| Compound | Space group | Case | Functional | Result |
|---|---|---|---|---|
| AlGaAs2 | P-4m2 | +1.6% biaxial strain in the (001) plane, other dimensions held | PBEsol | softest optical mode frequency at q = 0 (negative if unstable) 58.56 cm⁻¹ |
| HfSeO | - | sheet, +2% biaxial strain in its plane | PBEsol | softest optical mode frequency at q = 0 (negative if unstable) 126.3 cm⁻¹ |
| Ca-In compound Ca<sub>3</sub>In<sub>2</sub> | P4/mbm, No. 127 | on the lattice of Ca3Hg2 | SevenNet-l3i5 (machine-learned potential) | softest optical mode frequency at q = 0 (negative if unstable) 63.55 cm⁻¹ |
| Cu<sub>2</sub>InAlO<sub>4</sub> (copper indium aluminum oxide) | P-3m1, No. 164 | +3.6% uniaxial strain along [1-100] | MACE-MPA-0+D3(BJ) (machine-learned potential) | softest optical mode frequency at q = 0 (negative if unstable) 45.02 cm⁻¹ |
| MoSi2-type Hf2Cu | I4/mmm | +1.6% biaxial strain in the (001) plane | PBEsol | softest optical mode frequency at q = 0 (negative if unstable) 125.2 cm⁻¹ |
| Ir2ZnB2 | I4/mmm | - | PET-OMAD-S+D3(BJ) (machine-learned potential) | softest optical mode frequency at q = 0 (negative if unstable) 144.3 cm⁻¹ |
| SiS<sub>2</sub> | P2<sub>1</sub>/c, No. 14 | +1% biaxial strain in the (100) plane | PBE+D3(BJ) | softest optical mode frequency at q = 0 (negative if unstable) 80.06 cm⁻¹ |
| SiH | P-3m1, No. 164 | -3% biaxial strain in the (0001) plane, other dimensions held | r²SCAN+D3(BJ) | softest optical mode frequency at q = 0 (negative if unstable) 421.6 cm⁻¹ |
| P<sub>2</sub>S<sub>5</sub> | Fdd2, No. 43 | - | SevenNet-l3i5+D3(BJ) (machine-learned potential) | softest optical mode frequency at q = 0 (negative if unstable) 15.58 cm⁻¹ |
| Cs2SnI6 | Fm-3m | -1% biaxial strain in the (110) plane | PBE+D3 | softest optical mode frequency at q = 0 (negative if unstable) 17.31 cm⁻¹ |
| Cd6SSe2Te3 | Cm | - | Stillinger-Weber (force field) | softest optical mode frequency at q = 0 (negative if unstable) 56.51 cm⁻¹ |
| Al<sub>3</sub>AsSb<sub>2</sub> | Imm2, No. 44 | - | PBEsol | softest optical mode frequency at q = 0 (negative if unstable) 62.62 cm⁻¹ |
| Ca2ZrPbO6 | P4/mmm | - | PBE | softest optical mode frequency at q = 0 (negative if unstable) -227.3 cm⁻¹ |
| La<sub>2</sub>NClI<sub>2</sub> | P-4m2, No. 115 | - | SevenNet-l3i5 (machine-learned potential) | softest optical mode frequency at q = 0 (negative if unstable) -170.0 cm⁻¹ |
| Zn2HfSiO6 | R3 | - | SevenNet-l3i5+D3(BJ) (machine-learned potential) | softest optical mode frequency at q = 0 (negative if unstable) 78.56 cm⁻¹ |
| ScLuO3 | R32 | - | PBE | softest optical mode frequency at q = 0 (negative if unstable) 141.1 cm⁻¹ |
| SbNbO4 | Cmmm | at 4 GPa | PET-OMat-S (machine-learned potential) | softest optical mode frequency at q = 0 (negative if unstable) -187.5 cm⁻¹ |
| LiAgF<sub>2</sub> (lithium silver fluoride) | P4/mmm, No. 123 | - | SevenNet-0 (machine-learned potential) | softest optical mode frequency at q = 0 (negative if unstable) -198.3 cm⁻¹ |
| Pt-Mg compound PtMg<sub>2</sub> | Fm-3m, No. 225 | - | PBE | softest optical mode frequency at q = 0 (negative if unstable) 192.9 cm⁻¹ |
| ZrSnO4 | Cmmm | -1% biaxial strain in the (010) plane | PBEsol | softest optical mode frequency at q = 0 (negative if unstable) 100.7 cm⁻¹ |
| rock-salt HfC | Fm-3m, No. 225 | -2.4% biaxial strain in the (001) plane | RPBE | softest optical mode frequency at q = 0 (negative if unstable) 386.7 cm⁻¹ |
| Li-Ba-Bi compound LiBaBi | P-62m, No. 189 | +2% uniaxial strain along [0001], other dimensions held | PBE+D3 | softest optical mode frequency at q = 0 (negative if unstable) 41.32 cm⁻¹ |
| KNbSe<sub>3</sub> (potassium niobium selenide) | R3m, No. 160 | - | PBE | softest optical mode frequency at q = 0 (negative if unstable) 43.24 cm⁻¹ |
| AlBN<sub>2</sub> | P3m1, No. 156 | at 10 GPa | PBE | softest optical mode frequency at q = 0 (negative if unstable) 155.0 cm⁻¹; ε<sub>∞</sub> (isotropic average) 4.774 |